Simulation summary

With HSE06, we obtain for VMo4TaC3 (P3m1, No. 156) a theoretical band-gap energy of 0.0 eV.

With PBEsol, we obtain for InN (F-43m, No. 216) ((001) biaxial strain, ε = +0.8%) a theoretical band-gap energy of 0.0 eV. In the lab, unstrained InN (zincblende, F-43m) shows a band gap of 0.61 eV (direct).

Calculations on ZnRh3Ag2 (P4/mmm, No. 123) (with the lattice vectors of Ag2Cu3Zn) with PBEsol+DMFT yield a theoretical band-gap energy of 0.0 eV.

With evGW0@r²SCAN, we obtain for Sn2Ru3Nb2 (R3m, No. 160) a theoretical band-gap energy of 0.3 eV.

Calculations on ordered Mg0.75Zn0.25O (P-43m, No. 215) (at 8 GPa) with PBEsol yield a theoretical band-gap energy of 2.9 eV.

With HISS, we obtain for WN (P63/mmc, No. 194) a theoretical band-gap energy of 0.0 eV.

With r²SCAN+D3(BJ), we obtain for Nb2HfSe6 (P-31m, No. 162) a theoretical band-gap energy of 0.0 eV.

Calculations on W3TaSi8 (Pmmm, No. 47) with AM05 yield a theoretical band-gap energy of 0.0 eV.

Calculations on Ir2CuGa (Fm-3m) with HSE06 yield a theoretical band-gap energy of 0.0 eV.

Calculations on hexagonal BaBr2 (P-62m, No. 189) (-1.5% strain applied along the [1-100] axis) with PBE0 yield a theoretical band-gap energy of 5.7 eV.

Calculations on InNbO4 (P2/c) with ωB97X yield a theoretical band-gap energy of 9.9 eV.

With HSE06, we obtain for BaSrZnTeO6 (Cm) a theoretical band-gap energy of 3.0 eV.